Calculated properties

amorphous In-Ga-Zn oxide (In:Ga:Zn = 10:1:1), O atom (bonded to 3 In and 1 Zn; 3.31 Å from the defect) at an O vacancy (charge +2; the missing O was bonded to 4 In; nearest metals In at 2.1 Å, In at 2.4 Å, In at 2.6 Å, In at 2.6 Å and Zn at 3.4 Å) / r2SCAN (remark: such values missed their lab check; a learned potential made the glass) / quadrupole coupling C_Q of ¹⁷O 2.13 MHz / field-gradient asymmetry η 0.56
amorphous In-Ga-Zn-O (In:Ga:Zn = 5:1:3), O atom (bonded to 2 In and 2 Zn; 2.76 Å from the defect) at an O vacancy holding one H (charge +1; as H on metal; the missing O was bonded to 1 Ga and 2 Zn; nearest metals Ga at 1.8 Å, Zn at 2.0 Å, Zn at 2.3 Å, Zn at 2.9 Å and Zn at 3.2 Å) / HSE06 on r2SCAN geometries (remark: such values missed their lab check; a learned potential made the glass; the sign means little, as η is near 1) / quadrupole coupling C_Q of ¹⁷O -1.55 MHz
amorphous In-Ga-Zn-O (In:Ga:Zn = 2:2:1), O atom (bonded to 2 In and 2 Ga; 3.56 Å from the defect) at interstitial H (charge +1; as a hydroxyl; nearest metals Ga at 2.4 Å, Zn at 2.5 Å, Ga at 2.5 Å, Ga at 2.8 Å and In at 2.9 Å) / LAK on r2SCAN geometries (remark: such values missed their lab check; a learned potential made the glass; includes a lasting rearrangement of the glass) / quadrupole coupling C_Q of ¹⁷O -2.04 MHz
a-InZnO (In:Zn = 1:3), O atom (bonded to 4 Zn at 1.95 to 1.97 Å), melt-quench model no. 2, without defects / r2SCAN (remark: such values missed their lab check; a learned potential made the glass) / quadrupole coupling C_Q of ¹⁷O 3.53 MHz / field-gradient asymmetry η 0.62
amorphous In-Ga-Zn-O (In:Ga:Zn = 1:3:2), O atom (bonded to 2 Ga and 1 Zn at 1.84 to 1.93 Å), melt-quench model no. 4, without defects / LAK on r2SCAN geometries (remark: such values missed their lab check; a learned potential made the glass) / quadrupole coupling C_Q of ¹⁷O 4.47 MHz
a-InGaZnO$_4$, O atom (bonded to 1 In, 2 Ga and 1 Zn; 2.90 Å from the defect) at an O vacancy (charge +2; the missing O was bonded to 1 In, 1 Ga and 1 Zn; nearest metals Zn at 2.0 Å, Ga at 2.3 Å, In at 2.5 Å, Ga at 3.1 Å and Ga at 3.3 Å) / r2SCAN (remark: such values missed their lab check; a learned potential made the glass) / quadrupole coupling C_Q of ¹⁷O -3.58 MHz / field-gradient asymmetry η 0.61
amorphous In-Ga-Zn-O (In:Ga:Zn = 3:1:2), O atom (bonded to 2 In and 1 Ga; 2.72 Å from the defect) at an O vacancy holding one H (charge -1; as H on metal; the missing O was bonded to 2 In and 1 Ga; nearest metals Ga at 1.8 Å, In at 2.2 Å, In at 2.4 Å, Ga at 3.4 Å and Zn at 3.5 Å) / r2SCAN (remark: such values missed their lab check; a learned potential made the glass; it may ionize in a larger cell; metals trap two of the electrons, and in HSE06 such forms are almost never as stable as charge +1) / quadrupole coupling C_Q of ¹⁷O 5.07 MHz / field-gradient asymmetry η 0.47
a-InZnO (In:Zn = 2:1), O atom (bonded to 3 In and 1 Zn; 3.64 Å from the defect) at an O vacancy (charge +2; the missing O was bonded to 3 In; nearest metals In at 2.2 Å, In at 2.2 Å, In at 2.8 Å, In at 3.3 Å and In at 3.6 Å) / HSE06 on r2SCAN geometries (remark: such values missed their lab check; a learned potential made the glass; includes a lasting rearrangement of the glass) / quadrupole coupling C_Q of ¹⁷O 4.33 MHz
a-InGaO (In:Ga = 1:1), O atom (bonded to 2 In and 1 Ga at 1.85 to 2.16 Å), melt-quench model no. 3, without defects / LAK on r2SCAN geometries (remark: such values missed their lab check; a learned potential made the glass) / quadrupole coupling C_Q of ¹⁷O 3.70 MHz
a-InZnO (In:Zn = 1:1), O atom (bonded to 3 In; 3.84 Å from the defect) at interstitial H (charge -1; as H on metal; nearest metals Zn at 1.7 Å, In at 1.8 Å, Zn at 2.5 Å, In at 2.8 Å and Zn at 3.3 Å) / HSE06 on r2SCAN geometries (remark: such values missed their lab check; a learned potential made the glass; usually not the lowest form at this charge) / quadrupole coupling C_Q of ¹⁷O 5.83 MHz
amorphous In-Ga-Zn oxide (In:Ga:Zn = 2:3:1), O atom (bonded to 1 In, 1 Ga and 1 Zn; 2.86 Å from the defect) at an O vacancy holding two H (charge +2; as one H on metal and a hydroxyl; the missing O was bonded to 2 In, 1 Ga and 1 Zn; nearest metals Ga at 1.8 Å, In at 2.2 Å, Zn at 2.5 Å, In at 2.5 Å and In at 3.6 Å) / r2SCAN (remark: such values missed their lab check; a learned potential made the glass) / quadrupole coupling C_Q of ¹⁷O 5.16 MHz / field-gradient asymmetry η 0.64
amorphous In-Ga-Zn oxide (In:Ga:Zn = 4:2:3), O atom (bonded to 1 In, 1 Ga and 2 Zn at 1.84 to 2.27 Å), defect-free, quenched sample 5 / LAK on r2SCAN geometries (remark: such values missed their lab check; a learned potential made the glass) / quadrupole coupling C_Q of ¹⁷O -4.39 MHz
amorphous In-Ga oxide (In:Ga = 1:5), O atom (bonded to 1 In and 2 Ga; 2.56 Å from the defect) at an O vacancy holding two H (charge 0; as two H on metals; the missing O was bonded to 1 In and 3 Ga; nearest metals Ga at 2.1 Å, Ga at 2.1 Å, In at 2.3 Å, Ga at 2.8 Å and In at 3.5 Å) / LAK on r2SCAN geometries (remark: such values missed their lab check; a learned potential made the glass) / quadrupole coupling C_Q of ¹⁷O 4.98 MHz
amorphous Ga-Zn oxide (Ga:Zn = 1:2), O atom (of a hydroxyl; neighbours Ga at 1.97 Å (which has 4 O), Zn at 1.98 Å (4 O); H at 0.979 Å; 0.98 Å from the defect) at interstitial H (charge +1; as a hydroxyl; nearest metals Zn at 2.3 Å, Ga at 2.4 Å, Ga at 2.8 Å, Zn at 3.0 Å and Zn at 3.1 Å) / r2SCAN (remark: such values missed their lab check; a learned potential made the glass; includes a lasting rearrangement of the glass) / quadrupole coupling C_Q of ¹⁷O 6.63 MHz / field-gradient asymmetry η 0.67
amorphous In-Ga-Zn oxide (In:Ga:Zn = 1:2:1), O atom (bonded to 1 In, 1 Ga and 1 Zn; 2.72 Å from the defect) at an O vacancy holding two H (charge +2; as one H on metal and a hydroxyl; the missing O was bonded to 1 In, 2 Ga and 1 Zn; nearest metals Zn at 1.8 Å, In at 2.0 Å, Ga at 2.4 Å, Ga at 2.8 Å and Ga at 3.2 Å) / LAK on r2SCAN geometries (remark: such values missed their lab check; a learned potential made the glass; includes a lasting rearrangement of the glass) / quadrupole coupling C_Q of ¹⁷O 4.69 MHz
amorphous In-Ga oxide (In:Ga = 1:2), O atom (bonded to 2 In and 1 Ga; 2.80 Å from the defect) at an O vacancy holding one H (charge -1; as H on metal; the missing O was bonded to 4 In; nearest metals In at 2.0 Å, In at 2.1 Å, In at 2.2 Å, In at 2.8 Å and Ga at 3.3 Å) / HSE06 on r2SCAN geometries (remark: such values missed their lab check; a learned potential made the glass; metals trap two of the electrons, and in HSE06 such forms are almost never as stable as charge +1) / quadrupole coupling C_Q of ¹⁷O 5.79 MHz
amorphous In-Ga-Zn-O (In:Ga:Zn = 3:1:1), O atom (bonded to 3 In and 1 Zn; 3.00 Å from the defect) at interstitial H (charge -1; as H on metal; nearest metals Zn at 1.7 Å, In at 1.9 Å, Zn at 2.5 Å, Ga at 3.0 Å and In at 3.1 Å) / HSE06 on r2SCAN geometries (remark: such values missed their lab check; a learned potential made the glass; usually not the lowest form at this charge) / quadrupole coupling C_Q of ¹⁷O -1.98 MHz
amorphous In-Ga-Zn oxide (In:Ga:Zn = 4:1:1), O atom (bonded to 2 In and 1 Ga; 3.23 Å from the defect) at interstitial H (charge -1; as a hydroxyl; nearest metals In at 2.5 Å, Zn at 2.6 Å, In at 2.7 Å, In at 2.7 Å and In at 3.0 Å) / HSE06 on r2SCAN geometries (remark: such values missed their lab check; a learned potential made the glass; it may ionize in a larger cell; metals trap two of the electrons, and in HSE06 such forms are almost never as stable as charge +1) / quadrupole coupling C_Q of ¹⁷O 3.78 MHz
amorphous In-Ga-Zn-O (In:Ga:Zn = 1:4:1), O atom (bonded to 2 Ga and 1 Zn; 2.69 Å from the defect) at an O vacancy (charge +2; the missing O was bonded to 1 In and 2 Ga; nearest metals Ga at 1.7 Å, Ga at 2.1 Å, In at 2.8 Å, Zn at 3.0 Å and Ga at 3.4 Å) / r2SCAN (remark: such values missed their lab check; a learned potential made the glass) / quadrupole coupling C_Q of ¹⁷O 4.92 MHz / field-gradient asymmetry η 0.78
amorphous In-Ga-Zn-O (In:Ga:Zn = 5:1:6), O atom (bonded to 1 In, 1 Ga and 2 Zn at 1.80 to 2.15 Å), melt-quench model no. 2, without defects / LAK on r2SCAN geometries (remark: such values missed their lab check; a learned potential made the glass) / quadrupole coupling C_Q of ¹⁷O 2.48 MHz
amorphous In-Ga-Zn oxide (In:Ga:Zn = 2:1:1), O atom (bonded to 1 In, 1 Ga and 2 Zn; 3.67 Å from the defect) at an O vacancy holding one H (charge -1; as H on metal; the missing O was bonded to 1 Ga and 2 Zn; nearest metals Zn at 1.6 Å, Ga at 1.6 Å, Zn at 2.2 Å, Zn at 2.6 Å and In at 3.3 Å) / HSE06 on r2SCAN geometries (remark: such values missed their lab check; a learned potential made the glass; the structure isn't a minimum in HSE06; it may ionize in a larger cell; metals trap two of the electrons, and in HSE06 such forms are almost never as stable as charge +1) / quadrupole coupling C_Q of ¹⁷O -3.68 MHz
amorphous Ga-Zn oxide (Ga:Zn = 1:5), O atom (bonded to 1 Ga and 3 Zn; 2.55 Å from the defect) at interstitial H (charge +1; as a hydroxyl; nearest metals Zn at 2.4 Å, Zn at 2.6 Å, Zn at 2.6 Å, Zn at 2.6 Å and Zn at 2.7 Å) / HSE06 on r2SCAN geometries (remark: such values missed their lab check; a learned potential made the glass) / quadrupole coupling C_Q of ¹⁷O -3.19 MHz
amorphous In-Ga-Zn-O (In:Ga:Zn = 1:3:6), O atom (bonded to 1 Ga and 3 Zn; 2.99 Å from the defect) at an O vacancy (charge 0; the missing O was bonded to 1 Ga and 3 Zn; nearest metals Ga at 1.6 Å, Zn at 1.6 Å, Zn at 1.9 Å, Zn at 2.5 Å and Zn at 3.3 Å) / HSE06 on r2SCAN geometries (remark: such values missed their lab check; a learned potential made the glass) / quadrupole coupling C_Q of ¹⁷O 3.81 MHz
a-GaZnO (Ga:Zn = 1:1), O atom (bonded to 1 Ga and 2 Zn at 1.83 to 1.97 Å) (the lower in coupling of 2 such), melt-quench model no. 1, without defects / HSE06 on r2SCAN geometries (remark: such values missed their lab check; a learned potential made the glass) / quadrupole coupling C_Q of ¹⁷O 3.83 MHz
a-InZnO (In:Zn = 1:2), O atom (neighbours Zn at 1.91 Å (which has 4 O), Zn at 1.95 Å (3 O), Zn at 1.98 Å (4 O), In at 2.15 Å (6 O); 2.37 Å from the defect) at an O vacancy holding one H (charge -1; as H on metal; the missing O was bonded to 2 In and 2 Zn; nearest metals Zn at 1.9 Å, Zn at 2.0 Å, In at 2.2 Å, In at 2.4 Å and Zn at 3.3 Å) / r2SCAN (remark: such values missed their lab check; a learned potential made the glass; it may ionize in a larger cell; metals trap two of the electrons, and in HSE06 such forms are almost never as stable as charge +1; the sign means little, as η is near 1) / quadrupole coupling C_Q of ¹⁷O 2.50 MHz / field-gradient asymmetry η 0.95
a-InZnO (In:Zn = 1:5), O atom (bonded to 1 In and 2 Zn; to 1 In and 3 Zn without the defect; 3.56 Å from the defect) at an O vacancy holding two H (charge 0; as two H on metals; the missing O was bonded to 3 In; nearest metals In at 2.0 Å, In at 2.3 Å, In at 2.8 Å, Zn at 3.5 Å and Zn at 3.6 Å) / r2SCAN (remark: such values missed their lab check; a learned potential made the glass) / quadrupole coupling C_Q of ¹⁷O 4.03 MHz / field-gradient asymmetry η 0.55